{"formula": "amorphous In-Ga oxide (In:Ga = 1:2)", "case": "O atom (neighbours Ga at 1.88 Å (which has 5 O), In at 2.11 Å (6 O), In at 2.14 Å (6 O), In at 2.43 Å (6 O)), defect-free, quenched sample 4, 1 eV broadening, energy scale calibrated to ZnO's measured peak", "xc": "LAK with a full core hole on r2SCAN geometries", "remark": "such values missed their lab check; a learned potential made the glass", "X-ray absorption onset E_onset at the O K edge (0.25 Mb criterion) [eV]": 532.57, "center of mass of the O K-edge XAS spectrum between 528 and 548 eV [eV]": 538.50, "O K-edge XANES peak energy (peak 1 of 3) [eV]": 534.5, "absorption peak position E_peak at the O K edge (peak 2 of 3) [eV]": 540.2, "O K-edge XANES peak position (peak 3 of 3) [eV]": 542.4}